Calculated properties

GaBAl2N4 (space group Pm) / DFT (LDA) / mean electron effective mass: 0.36 electron masses
InAlN2 (010) surface (space group Pna21), 10.0 Å film / DFT-PBE / ionization potential: 5.45 eV
güggenite (MgCu2O3), (100) face, 6.0 Å film / DFT (LDA) / work function: 4.74 eV
HfSnSi2O8 (space group I-4m2), In atom occupying a Si lattice site (site 1 of 2), 12.5% In / hybrid DFT (HSE06) / theoretical widest gap near the Fermi level: 4.074 eV / theoretical gap between filled and empty levels: 0.113 eV / net spin moment of the cell: 0.997 μB / largest spin moment on one atom: 0.135 μB
Sc2TaNbO8 (space group Cmmm), (010) surface, 10.4 Å film / r2SCAN+D3(BJ)-ATM / theoretical smallest direct gap: 2.483 eV
Pt3NiAl4 (space group R3), Zn substituting for Ni, 1 in 4 / revPBE (remark: doubtful: it includes the strain energy of another functional's geometry) / substitution energy: 0.68 eV
chalcopyrite BeSiAs2 (space group I-42d), (110) surface, 7.5 Å film / HSE06@PBE / ionization potential: 5.58 eV
CdNi3O4, ultrathin sheet / DFT-PBEsol / work function: 4.66 eV